According to r2SCAN, spinel CuFeCr4S8 (at 600 K) has a median mean free path of heat carriers of 58 nm, a median phonon group velocity (heat-carrying modes) of 3.2 km s⁻¹ and a median τ of heat-carrying phonons of 14 ps.

At the r2SCAN + spin-orbit coupling level, hole transport in Ga4SnO8 (space group C2/m, no. 12) shows a S at carrier concentration 1e+18 cm⁻³ and T = 600 K of 778 μV/K, a S at carrier concentration 1e+19 cm⁻³ and T = 600 K of 580 μV/K, a S at carrier concentration 1e+20 cm⁻³ and T = 600 K of 381 μV/K and a S at carrier concentration 1e+21 cm⁻³ and T = 600 K of 182 μV/K.

According to r2SCAN, CaCrTeO6 (space group P-31c, no. 163) has a cell volume per atom of 12.5 Å³ per atom.

At the r2SCAN + spin-orbit coupling level, hole transport in YAgSn (space group P63mc, no. 186) (remark: The undoped crystal's own electrons and holes change the coefficient by 10 μV/K or more up to 10²⁰ per cm³ at 300 K, up to 10²⁰ at 600 K and up to 10²¹ at 900 K, and the second set's often at heavier doping and lower temperature too. Those values, of which some even have their sign reversed, hang on the overlap, and on giving electrons and holes the same relaxation time. r2SCAN can close a real gap. HSE06 gives these bands no gap) shows a S at carrier concentration 1e+18 cm⁻³ and T = 900 K of -29 μV/K, a S at carrier concentration 1e+19 cm⁻³ and T = 900 K of -29 μV/K, a S at carrier concentration 1e+20 cm⁻³ and T = 900 K of -26 μV/K and a S at carrier concentration 1e+21 cm⁻³ and T = 900 K of 30 μV/K.

At the r2SCAN and PBEsol+U level, breathing pyrochlore CuInCr4S8 shows an elastic modulus c11 of 135 GPa, an elastic modulus c12 of 70.7 GPa and an elastic modulus c44 of 48.2 GPa.

According to r2SCAN + spin-orbit coupling, n-type carriers in C6H3CsN2O6 (space group P-1, no. 2) has a S at carrier concentration 1e+18 cm⁻³ and T = 600 K of -718 μV/K, a S at carrier concentration 1e+19 cm⁻³ and T = 600 K of -519 μV/K, a S at carrier concentration 1e+20 cm⁻³ and T = 600 K of -320 μV/K and a S at carrier concentration 1e+21 cm⁻³ and T = 600 K of -113 μV/K.

At the r2SCAN level, NaNdS2 (space group R-3m, no. 166) (at 300 K) shows a single-grain lattice thermal conductivity κl (a axis, 100 nm grain) of 3.2 W/m·K, a single-grain lattice thermal conductivity κl (b axis, 100 nm grain) of 3.2 W/m·K and a c-axis lattice thermal conductivity of a single 100 nm grain of 0.97 W/m·K.

According to r2SCAN + spin-orbit coupling, Ba3ScTe5 (space group P63/mcm, no. 193) (remark: The undoped crystal's own electrons and holes change the coefficient by 10 μV/K or more up to 10²⁰ per cm³ at 300 K, up to 10²¹ at 600 K and up to 10²¹ at 900 K, and the second set's often at heavier doping and lower temperature too. Those values, of which some even have their sign reversed, hang on the overlap, and on giving electrons and holes the same relaxation time. r2SCAN can close a real gap. HSE06 gives these bands no gap) has an intrinsic carrier concentration at 300 K of 1.5e+21 cm^-3, an intrinsic carrier concentration at 600 K of 1.5e+21 cm^-3 and an intrinsic carrier concentration at 900 K of 1.5e+21 cm^-3.